When the initial uptake of tricarbonyl(trimethylenemethane)ruthenium after the inhibitor 1,2,4-triazole (100 Pa; a layer with a one-molecule gap in each cell wherever it stays) on clean TiN(100) vs. a-SiO₂ with 4.1 OH/nm² (precursor at 10 Pa) is calculated with transition-state theory on rev-vdW-DF2//r2SCAN+rVV10 (no better than guessing on published processes) (remark: this method missed its lab check on sticking probabilities; first steps on ideal surfaces, not a film's selectivity; one patch of a glass that a learned potential made; the reference surface relaxed to a lower form; the slab has a lower form; this approach missed its lab check on selectivity; uptake on TiN(100) may be too low), the log10 of the uptake rate on TiN(100) over that on SiO2 (150 °C) is -7.3.